Calculated properties

Calculations on holes in NaBa4Bi3O12 in Im-3m with HSE06+SOC yield a S at carrier concentration 1e+18 cm⁻³ and T = 900 K of 872 uV/K, a S at carrier concentration 1e+19 cm⁻³ and T = 900 K of 674 uV/K, a S at carrier concentration 1e+20 cm⁻³ and T = 900 K of 475 uV/K and a S at carrier concentration 1e+21 cm⁻³ and T = 900 K of 276 uV/K. Calculations on conduction electrons in Sb8Te9 in R-3m with r2SCAN+SOC (remark: The undoped crystal's own electrons and holes change the coefficient by 10 μV/K or more up to 10¹⁹ per cm³ at 300 K, up to 10²⁰ at 600 K and up to 10²⁰ at 900 K, and the second set's often at heavier doping and lower temperature too. Those values, of which some even have their sign reversed, hang on the overlap, and on giving electrons and holes the same relaxation time. r2SCAN can close a real gap. HSE06 gives these bands no gap) yield a S at carrier concentration 1e+18 cm⁻³ and T = 900 K of -9 uV/K.